Simulation summary

DFT-LDA predicts that Mg2O3Zn (I4/mmm) (-0.8% [100] uniaxial strain) (remark: without LO-TO splitting) has a highest Γ-point phonon frequency of 572 cm^-1.

PET-OMat-S (machine-learned potential) predicts that O4Ru3 (Fd-3m) has an elastic stiffness coefficient c11 of 119.7 GPa, an elastic stiffness coefficient c12 of 233.1 GPa and an elastic stiffness coefficient c44 of 1.20 GPa.

MACE-MPA-0 (machine-learned potential) gives CdO3Sn (C2/m) an E_f of -1.51 eV per atom.

DFT-LDA gives RuCo2NiSi8 (Cmmm) a DOS within ~0.4 eV of EF of 0.341 states/eV per atom.

vdW-DF2 predicts that a sheet of NiClI (+1% biaxial strain in its plane) (remark: doubtful) has an ionisation energy of 6.70 eV.

DFT-LDA predicts that O5Sb2Si (Cmc2_1) has an E_f of -2.17 eV per atom.

DFT-LDA gives AlInO6Sc2 (R3) a me* of 0.51 m0.

HSE06@PBE gives Hf3ZrO8 (Amm2) (-2.4% uniaxial strain along [010]) a computed energy gap of 6.35 eV.

DFT-LDA gives ordered Ga0.75Al0.25Sb (R3m) an a-axis length of 4.298 angstrom, a lattice constant c of 42.11 angstrom, a crystallographic density Dx of 5.348 g/cm³ and an average nearest-neighbor distance ⟨dNN⟩ of 2.627 angstrom.

DFT (PBEsol) gives IrNbO8Ru2 (Imm2) (under 10 GPa) a volume per atom of 10.4 Å3/atom.

DFT-LDA predicts that cubic perovskite O3PbSn (Pm-3m) (input space group Pmmm, No. 47) has an energy relative to the Pm-3m phase of 0.00 meV per atom.

DFT (PBEsol) predicts that Ba2O6PbTi (Fm-3m) (remark: doubtful) has a computed energy gap of 1.50 eV.